When low-density amorphous InGaZnO4 (mass density 5.53 g/cm³) containing an H_i defect (averaged across samples) is calculated with r²SCAN + transition-state theory (remark: a learned potential made the glass; the activation energy is too high, to judge by measurements), the log D (base 10, D in cm²/s) for the +1 charge state at 100 °C is -18.2, the log D (base 10, D in cm²/s) for the +1 charge state at 200 °C is -14.8 and the log D (base 10, D in cm²/s) for the +1 charge state at 300 °C is -12.5. When the gas-phase reaction of Mo(C6H6)(CO)2 with HI giving the oxidative-addition product MoH(C6H6)I(CO)2 is calculated with ωB97X-D3(BJ) (remark: the path may end in a higher isomer of the product), the iodine–hydrogen distance across the broken bond in the product is 4.15 angstrom, the MBO(I···H) for the cleaved bond in the product is 0.00, the Mo-I distance in the product (new bond) is 2.77 angstrom, the Mayer bond order (MBO) of the newly formed Mo–I bond in the product is 0.97, the Mo-H distance in the product (new bond) is 1.69 angstrom and the Mayer bond order (MBO) of the newly formed Mo–H bond in the product is 0.79. We ran RPBE on r²SCAN+rVV10 geometries on a short-circuited metal/ferroelectric/metal stack of wurtzite Al0.67Sc0.33N (0001) on Pt(111), topped by Au(111) (8 cation planes thick, ordered alloy with zigzag chains of the rarer cation, fcc Pt and fcc Au strained to fit the film, abrupt single-domain model, at the bottom electrode) (remark: the same calculation in r2SCAN+rVV10 missed its lab check; includes any change in the interface's bonding) and found that its Φn(P away from electrode) − Φn(P toward electrode) is -0.33 eV. When tetragonal (P42/nmc) Hf0.5Zr0.5O2 with Al on 3.12% of the cation sites, Gd on 3.12% of the cation sites and compensating vacancies on 1.56% of the O sites (stress-free, one quasi-random Hf15Zr15AlGdO63 cell) is calculated with r²SCAN+rVV10 (remark: this method missed its lab check), the E − E_Pca2_1 is 9.9 meV per formula unit. When initially bare Ir(100), after adsorbing 20.4 F per nm² (1.18 nm² cell) is calculated with RPBE//r²SCAN+rVV10 (remark: a rebuilt layer, which a real surface needn't reach; r2SCAN+rVV10 missed its lab check on level shifts), the surface work function is 7.53 eV and the change in surface work function compared with the surface before modification is 2.13 eV. When the chlorine interstitial in clausthalite (PbSe) is calculated with hybrid DFT (HSE06) (remark: a lower state may be missing; the guest may have taken a host atom's site; this method missed its lab check), the highest thermodynamically stable charge state is 1 e. When a C atom (bonded to 2 H, O and C; C-O 1.46 Å, C-C 1.50 Å) of intact adsorbed Si(OEt)4 on fluorinated monoclinic HfO2(-111), with 18.3 F per nm² (coverage 0.76 per nm²) is calculated with r²SCAN ΔSCF on r²SCAN+rVV10 geometries (remark: its lab check passed, but had no case like this; the surface is metastable, as it has a lower form; a bond of the surface opens), the binding energy Eb of the carbon 1s level with respect to the vacuum level of the surface without adsorbates (calibrated to one measured line) is 292.88 eV. When rhodium diffusion by exchange with a vacancy in cubic Ni3Si (No. 221) (replacing nickel, with a nickel-site vacancy as its partner) is calculated with PBEsol on r²SCAN geometries (remark: not checked against measurements), the vacancy–solute binding energy, positive for attraction is 0.08 eV. When the band of the O-H stretch of weakly hydrogen-bonded OH bonded to Si (the higher in wavenumber of 2 such; one mode per cell) at the reacting site after the step O-SiMe3* + ZnEt2 → O-ZnEt* + SiMe3Et (earlier: SiMe3(NMe2) binds at O-H and loses NMe2 as HNMe2) on hydroxylated (101) face of α-cristobalite SiO2 with 4.9 OH nm⁻² present as single silanols (simulation cell of 1.6 nm²) is calculated with rev-vdW-DF2 (remark: such values missed their lab check in r2SCAN+rVV10; the product may have lower forms), the harmonic wavenumber is 3629 cm-1. We ran r²SCAN on HSE06 geometries on Ir on Al's site in wurtzite AlN (P63mc) (charge -1, spin 3/2, about C3v symmetry, nucleus: Al with 4 N at 1.85 to 1.90 Å, 3.2 Å from the atom with the most spin, mean of 3 alike) (remark: the isotropic part lacks core polarization) and found that its ²⁷Al isotropic hyperfine coupling constant is 2.22 MHz and its ²⁷Al dipolar hyperfine coupling b (A∥ = a_iso + 2b) is 0.43 MHz. We ran DFT (PBEsol) on diffusion of the Cu self-interstitial along the coincidence interface of Al-terminated θ-CuAl2(001) with Ta-terminated WC-type TaN(0001) (3:15 supercell match, relative rotation 15°, with the strain (0.1% and -3.7%) applied to TaN) (remark: the same calculation in r2SCAN missed its lab check; an idealized interface) and found that its segregation energy relative to the same defect in bulk CuAl2 (negative = favourable) is -1.48 eV. We ran G0W0@ωB97X-D3(BJ)//ωB97X-D3(BJ) on gaseous (SiMe2O)3 (name: hexamethylcyclotrisiloxane) and found that its binding energy of occupied level 1, counted from the highest, with levels of like energy grouped is 10.0 eV, its binding energy of occupied level 2, counted from the highest, with levels of like energy grouped is 10.7 eV, its binding energy of occupied level 3, counted from the highest, with levels of like energy grouped is 11.8 eV, its binding energy of occupied level 4, counted from the highest, with levels of like energy grouped is 12.5 eV, its binding energy of occupied level 5, counted from the highest, with levels of like energy grouped is 12.5 eV and its binding energy of occupied level 6, counted from the highest, with levels of like energy grouped is 13.3 eV.